DFT results

interstitial F in amorphous In-Ga-Zn oxide (In:Ga:Zn = 2:2:1), mean over sites | hybrid DFT (HSE06) (remark: a learned potential made the glass; not checked against measurements; a lower hop is often missed; one hop doesn't show how mobile it is) | lowest E<sub>m</sub> for one F hop, q = -1: 0.84 eV
V_O containing one H in amorphous Al_1Sn_2Zn_4O_x, mean over sites | DFT (r2SCAN) (remark: a learned potential made the glass; not checked against measurements) | E<sub>a</sub>,min of the single hop from H on metal to hydroxyl, q = +1: 1.23 eV | lowest E<sub>m</sub> for one H jump from metal to metal, charge +1: 1.62 eV
interstitial O in amorphous In-Zn-O with an In/Zn atomic ratio of 1/1, mean over sites | HISS (remark: a learned potential made the glass; not checked against measurements; it may sooner change its charge at most sites; a lower hop is often missed) | lowest single-hop barrier (charge 0, the O-O bond passes to another pair of O): 1.89 eV
an O vacancy holding one H in amorphous In-Sn oxide (In:Sn = 1:1), mean over sites | HISS (remark: a learned potential made the glass; not checked against measurements) | E<sub>a</sub>,min of the single hop from H on metal to hydroxyl, q = +1: 1.03 eV
a-In-Ga-Zn-O (In:Ga:Zn = 5:1:6) containing an Cl_i defect, mean over sites | DFT (r2SCAN) (remark: a learned potential made the glass; not checked against measurements; a lower hop is often missed; one hop doesn't show how mobile it is) | lowest E<sub>m</sub> for one Cl hop, q = -1: 1.55 eV
an interstitial N2 molecule in amorphous Ga-Zn oxide (Ga:Zn = 1:1), mean over sites beside voids | DFT (r2SCAN) (remark: a learned potential made the glass; not checked against measurements; a lower hop is often missed; one hop doesn't show how mobile it is) | barrier height of the easiest single hop of N<sub>2</sub> to a new site, charge state 0: 1.49 eV
F_i in amorphous In<sub>2</sub>O<sub>3</sub>, mean over sites | HSE06 (relaxed in HSE06) (remark: a learned potential made the glass; not checked against measurements; a lower hop is often missed; one hop doesn't show how mobile it is) | lowest E<sub>m</sub> for one F hop, q = -1: 0.97 eV
interstitial H in amorphous In-Sn-O with an In/Sn atomic ratio of 9/1, mean over 9 sites with 3 In around the hydroxyl's O | hybrid DFT (HSE06) (remark: a learned potential made the glass; not checked against measurements) | smallest single-jump barrier for the proton to move to another O, charge +1: 0.66 eV
an O vacancy in amorphous In-Ga-Zn oxide (In:Ga:Zn = 1:4:1), mean over 5 sites with 3 Ga around the O site | hybrid DFT (HSE06) (remark: a learned potential made the glass; not checked against measurements) | minimum one-hop energy barrier for vacancy migration, charge +2: 0.64 eV
interstitial O in amorphous In-Ga-Zn oxide (In:Ga:Zn = 1:1:4), mean over sites | hybrid DFT (HSE06) (remark: a learned potential made the glass; not checked against measurements; it may sooner change its charge at some sites; a lower hop is often missed) | lowest single-hop barrier (charge -2, the spare oxide ion moves on): 0.71 eV
interstitial O in amorphous In-Ga-O with an In/Ga atomic ratio of 1/2, mean over sites | hybrid DFT (HSE06) (remark: a learned potential made the glass; not checked against measurements; it may sooner change its charge at some sites; a lower hop is often missed) | lowest single-hop barrier (charge -2, the spare oxide ion moves on): 1.07 eV
interstitial H in amorphous In-Sn-Zn oxide (In:Sn:Zn = 4:1:1), mean over sites | HISS (remark: a learned potential made the glass; not checked against measurements; only 5 of 18 sites gave a value; in r2SCAN it would probably ionise first at some sites; a larger cell would probably lower r2SCAN's barrier at most sites) | E<sub>a</sub>,min of the single hop from H on metal to hydroxyl, q = -1: 1.06 eV